First-principles data

Formula & Space group & Method & Remark & Result \\
\hline
calcium copper rhodium oxide (CaCuRhO$_{4}$) & C2/c & r2SCAN+U & - & minimum Cu–O interatomic distance 1.95 Å; minimum Rh–O interatomic distance 1.96 Å; minimum Ca–O interatomic distance 2.24 Å \\
calcium magnesium gold germanide (Ca$_{3}$MgAu$_{6}$Ge$_{4}$) & Imm2 & r2SCAN & - & unscreened free-electron (Drude) plasma energy 3.40 eV; minimum Drude plasma frequency over polarization directions 2.69 eV; lowest plasmon energy ħω_pl 12.73 eV; solar absorptance at zero transmittance 45 %; daylight transmittance of a 10 nm film 22 %; hyperbolic bandwidth 0.00 eV \\
francium manganese molybdenum oxide (FrMnMo$_{2}$O$_{8}$) & C2/m & HSE06 & - & calculated minimum vertical gap between the valence and conduction bands 3.19 eV; calculated band gap with SOC 3.16 eV \\
TlGeAsO$_{6}$ & P312 & r2SCAN & - & ΔE$_{f}$ -1.38 eV per atom \\
FeMoO4F & C2/c & r2SCAN+U & - & C$_{11}$ 165 GPa; C$_{12}$ 25.7 GPa; C$_{13}$ 54.7 GPa; C$_{22}$ 28.9 GPa; C$_{23}$ 9.2 GPa; C$_{33}$ 116 GPa \\
intermetallic PdAu$_{2}$Sn$_{4}$ & C2/m & r2SCAN & metallic, and in good metals electrons carry most of the heat & B/G 2.90; longitudinal sound velocity 3.42 km/s; shear wave velocity 1.66 km/s; average elastic wave velocity v$_{m}$ 1.87 km/s; Debye temp. 195 K; theoretical minimum κ$_{L}$ 0.46 W/m-K \\
NaTe3 & P-3c1 & r2SCAN+rVV10 & - & calculated minimum vertical gap between the valence and conduction bands 0.71 eV; calculated band gap with SOC 0.62 eV \\
La$_{3}$Si$_{2}$O & C2/c & r2SCAN & - & main component V$_{zz}$ of the EFG tensor at Si 2.55 ×10²¹ V/m²; Si-site field-gradient asymmetry parameter 0.74; main component V$_{zz}$ of the EFG tensor at O 3.10 ×10²¹ V/m²; O-site field-gradient asymmetry parameter 0.33; O quadrupolar coupling constant C$_{Q}$ (absolute value) 1.92 MHz; highest NQR transition frequency for O 0.564 MHz \\
intermetallic Sr$_{8}$Ca$_{2}$La & C2/m & r2SCAN & - & average Bader volume of Sr 41.9 Å^3; average Bader volume of Ca 70.6 Å^3; average Bader volume of La 100.8 Å^3 \\
ZrNb2Ga & Cmcm & r2SCAN & - & ε″ (interband, 3 eV) 15; ε″ (interband, 5 eV) 12 \\
AuSH & Aem2 & r2SCAN+rVV10 & - & volume per atom 17.8 A^3/atom \\
Cu$_{2}$Ti$_{3}$W(PO$_{4}$)$_{6}$ & P1 & r2SCAN+U & - & phosphorus 3p occupation number per atom 1.0; normalized first moment of the occupied P 3p projected density of states about the VBM -7.50 eV; oxygen 2p occupation number per atom 5.0; normalized first moment of the occupied O 2p projected density of states about the VBM -5.26 eV \\